First-principles data

With r²SCAN+U, we obtain for Tl2CuNiCl6 (thallium copper nickel chloride) in I4/mmm a magnitude of the spin contribution to the copper magnetic moment in the presence of SOC of 0.50 Bohr magnetons and a magnitude of the spin contribution to the nickel magnetic moment in the presence of SOC of 1.60 Bohr magnetons.
With r²SCAN+U, we obtain for RbCrW2O8 (rubidium chromium tungsten oxide) in P-3m1 a magnitude of the spin contribution to the chromium magnetic moment in the presence of SOC of 2.38 Bohr magnetons.
Calculations on Ni4Pt3Zn intermetallic in Pmma with r2SCAN yield a magnitude of the spin contribution to the nickel magnetic moment in the presence of SOC of 0.80 Bohr magnetons, a magnitude of the spin contribution to the platinum magnetic moment in the presence of SOC of 0.28 Bohr magnetons and a total ms (with SOC) of 3.73 μB per formula unit.
With r2SCAN, we obtain for Mn4SbAs3 in P-6m2 a magnitude of the spin contribution to the manganese magnetic moment in the presence of SOC of 3.78 Bohr magnetons, a magnitude of the spin contribution to the antimony magnetic moment in the presence of SOC of 0.17 Bohr magnetons, a magnitude of the spin contribution to the arsenic magnetic moment in the presence of SOC of 0.17 Bohr magnetons and a total ms (with SOC) of 14.80 μB per formula unit.
With r²SCAN+rVV10, we obtain for NpSbTe4 in C2/m a magnitude of the spin contribution to the neptunium magnetic moment in the presence of SOC of 3.09 Bohr magnetons.
Calculations on CoCs2At4 in P2_1/m with r²SCAN+rVV10 yield a magnitude of the spin contribution to the cobalt magnetic moment in the presence of SOC of 2.38 Bohr magnetons.
With r²SCAN+U, we obtain for Li2NpO4 (lithium neptunium oxide) in Pnma a magnitude of the spin contribution to the neptunium magnetic moment in the presence of SOC of 0.87 Bohr magnetons.
Calculations on CrFe2Ir intermetallic in I4/mmm with r2SCAN yield a magnitude of the spin contribution to the chromium magnetic moment in the presence of SOC of 2.98 Bohr magnetons, a magnitude of the spin contribution to the iron magnetic moment in the presence of SOC of 2.97 Bohr magnetons, a magnitude of the spin contribution to the iridium magnetic moment in the presence of SOC of 0.40 Bohr magnetons and a total ms (with SOC) of 2.91 μB per formula unit.